DFT results

1. CaLaPt2 [Fm-3m]: r²SCAN average Bader charge of Ca 1.37 e, average Bader charge of La 1.55 e, average Bader charge of Pt -1.46 e
2. Er3NiAl3Ge2 [P-62m, no. 189]: r²SCAN average Bader charge of Er 1.47 e, average Bader charge of Ni -2.39 e, average Bader charge of Al 0.79 e, average Bader charge of Ge -2.18 e
3. YAsO$_3$ [P2$_1$/m, monoclinic]: r²SCAN average Bader charge of Y 2.29 e, average Bader charge of As 1.72 e, average Bader charge of O -1.34 e
4. Ni3Zn2P [R-3m]: r²SCAN average Bader charge of Ni -0.13 e, average Bader charge of Zn 0.45 e, average Bader charge of P -0.50 e